Task: estimate the MACE-MPA-0 (machine-learned potential) result for the (11-20) surface of ordered Cd₀.₅Zn₀.₅O [P3m1] (6.9 Å thick).
Answer: surface energy 0.6 J/m²

Task: estimate the SevenNet-l3i5+D3(BJ) (machine-learned potential) result for the (110) surface of HfSiO₄ [F-43m] (5.9 Å thick).
Answer: surface energy 0.6 J/m²

Task: estimate the r2SCAN meta-GGA result for the (10-10) surface of hcp Au (20.2 Å thick) (remark: doubtful: it includes the strain energy of another functional's geometry).
Answer: surface energy 0.9 J/m²
Experiment gives Au (Fm-3m) a mean surface energy of 1.37 J/m² (measurement temperature uncertain).

Task: estimate the DFT (PBEsol) result for the (100) surface of Li₂Sn₅ [P4/mbm] (5.1 Å thick).
Answer: surface energy 0.5 J/m²

Q: What does DFT-LDA give for the (10-11) surface of MgAl₄ [R-3m] (7.6 Å thick) (remark: doubtful: it includes the strain energy of another functional's geometry)?
A: The surface energy is 1.0 J/m².

Q: What does DFT (PBEsol) give for the (110) surface of MgHfN2 [I-42d] (8.6 Å film) (remark: doubtful: it includes the strain energy of another functional's geometry)?
A: The surface energy is 1.9 J/m².

Q: What does MACE-MPA-0 (machine-learned potential) give for the (010) surface of PtNiGeSi [Pmc21] (17.7 Å film)?
A: The surface energy is 1.5 J/m².

Task: estimate the r2SCAN meta-GGA result for the (100) surface of HfNb₃N₄ [Imm2] (6.0 Å thick) (remark: doubtful: it includes the strain energy of another functional's geometry).
Answer: surface energy 2.6 J/m²